First-principles data

[r2SCAN with HSE06 band edges] KZn2BO3Cl2 in R32, No. 155, H interstitial (H_i): charge-state transition level (+/-) referenced to the VBM = 3.70 eV, charge-state transition level (+/-) under the CBM = 1.89 eV
[r2SCAN+rVV10 with HSE06 band edges] Nb2Cs5S4Cl9 in Immm, No. 71, substitutional Se impurity at the Cl site (SeCl), 8l Wyckoff site, x = 0, y = 0.25, z = 0.13 (remark: further charges may be stable): emission bandwidth at room temperature for electron capture by a center of charge 0 = 0.40 eV
[r2SCAN+rVV10 with HSE06 band edges] actinium bismuth sulfide (AcBi3S6) in P21/m, No. 11, native Bi interstitial (Bi_i): N_unpaired (q = +3) = 0.00, N_unpaired (q = +2) = 1, N_unpaired (q = +1) = 0.00
[r2SCAN with HSE06 band edges] Ca2P2S6 in P21/c, No. 14, substitutional Cl impurity at the S site (ClS), 4e (0.08, 0.19, 0.93) (remark: further charges may be stable): N_unpaired (q = +1) = 0.00, N_unpaired (q = 0) = 1, N_unpaired (q = -1) = 0.00
[r2SCAN with HSE06 band edges] lithium magnesium osmium hydride (LiMg4Os2H13) in P63/mmc, No. 194, Os-on-Mg antisite (OsMg), 4e (0, 0, 0.15) (remark: further charges may be stable): N_unpaired (q = -4) = 0.00
[r2SCAN with HSE06 band edges] scheelite-type MoCaO4 in I41/a, No. 88, Ca-on-Mo antisite (CaMo): charge-state transition level (2-/4-) referenced to the VBM = 3.03 eV, charge-state transition level (2-/4-) under the CBM = 1.85 eV
[HSE] potassium fluoride (KF), K vacancy (V_K) diffusion, rock-salt, 1- charge state: migration energy for a nearest-neighbour jump of 3.76 Å = 0.72 eV
[r²SCAN] barium tantalum oxide (BaTa4O6) in P4/mmm, No. 123, (101) surface plane, terminated by O (out of TaO2) over TaO (out of TaO2) and TaO2: electron work function = 3.9 eV
[HSE] Sr-Ca-Sn compound SrCaSn in Pnma, No. 62, (101) surface plane, terminated by SrSn over Sr, from the bulk band edges: E_vac − E_CBM = 2.5 eV
[r²SCAN] A-type La2O3, Zr–O defect pair (Zr_La–O_i): charge-state transition level (2+/+) referenced to the VBM = -0.03 eV, charge-state transition level (+/-) referenced to the VBM = 1.14 eV
[r2SCAN+rVV10 with HSE06 band edges] InSbSe in Pm, No. 6, H interstitial (H_i), at the chemical potential limit most favorable to the defect: defect formation energy E^f for a mid-gap Fermi level = 1.62 eV
[r2SCAN+rVV10 with HSE06 band edges] lithium niobium chloride (LiNb6Cl19) in Pmma, No. 51, Cl vacancy (VCl), Wyckoff 2f, x = 0.25, y = 0.5, z = 0.58 (remark: further charges may be stable): full width at half maximum of the emission band at room temperature for hole capture at charge 0 = 0.23 eV
[r2SCAN+rVV10 with HSE06 band edges] zirconium molybdenum oxide (ZrMo2O8) in C2/m, No. 12, substitutional F impurity at the O site (FO), 4i site, fractional coordinates 0.39, 0, 0.63, growth regime where this defect forms most readily (remark: further charges may be stable): defect formation energy E^f for a mid-gap Fermi level = -0.26 eV
[r²SCAN] Ba-Sn compound BaSn in Cmcm, No. 63, (001) surface plane, terminated by BaSn over BaSn: perpendicular relaxation of the outermost barium atoms away from the slab's central plane = 0.23 Å, perpendicular relaxation of the outermost tin atoms away from the slab's central plane = 0.00 Å
[r²SCAN] SrRhIrGa2 in I-4m2, (001) surface, ending in half a plane of Sr over Ga: surface formation energy = 1.1 J/m^2
[r2SCAN with HSE06 band edges] magnesium zinc oxide (MgZnO2) in P3m1, No. 156, native Zn interstitial (Zn_i), at the chemical potential limit most favorable to the defect (remark: further charges may be stable): defect formation energy E^f for a mid-gap Fermi level = 1.76 eV